Computed values

r²SCAN molecular dynamics gives one impact of a neutral 4 eV Xe atom on adsorbate-free Pt(111) (target at 0 K, bombarded at 45° to the normal, line of incidence 1.59 and 1.69 Å from two Pt atoms in the top surface plane) (remark: not checked against measurements; one trajectory, not a mean) a kinetic energy of the reflected Xe of 2.34 eV, a share of its energy that the reflected Xe keeps of 58.6 %, an exit angle of the reflected Xe (from the normal) of 55 degrees and a scattering angle of the reflected Xe (from its incident direction) of 81 degrees.